W2CuPd3 (Pmm2) by DFT (PBEsol) (remark: without LO-TO splitting) => maximum zone-center phonon frequency (no LO-TO splitting) 228 cm⁻¹
MoSi2-type AlAu2, (001)-plane biaxial strain: -1% by MACE-MPA-0 (machine-learned potential) => V/N 16.9 Å³/atom
AgFPbTe (P4/nmm, #129), external pressure of 3 GPa by DFT (r2SCAN) => unit-cell edge length a 4.223 angstrom, unit cell dimension c 9.688 angstrom, theoretical density 8.875 g cm⁻³, mean NN distance 2.712 angstrom, shortest F–X distance (X in the first shell) 2.546 angstrom, distance from fluorine to the furthest atom in its first coordination sphere 2.546 angstrom
downeyite (selenium(IV) oxide) by DFT (LDA) => lowest optical phonon frequency at Γ (imaginary shown as negative) -68.00 cm⁻¹
RuO2 (Pa-3) by hybrid DFT (HSE06) => lowest optical phonon frequency at Γ (imaginary shown as negative) 212.5 cm⁻¹
intermetallic Zr2NbCo2 (Immm, #71), (001)-plane biaxial strain: +3.6% by MACE-MPA-0 (machine-learned potential) => V/N 17.5 Å³/atom
Cu2Au (Immm) by PET-OMat-S (machine-learned potential) => V/N 13.9 Å³/atom
SrNiF6 (strontium nickel fluoride) (R-3m, #166), (11-20) in-plane biaxial strain of -4.5%, no out-of-plane cell relaxation by MACE-MPA-0+D3(BJ) (machine-learned potential) => ΔE vs. the undeformed cell 24.48 meV/atom, avg. in-plane stress (+ = tension) -7.519 GPa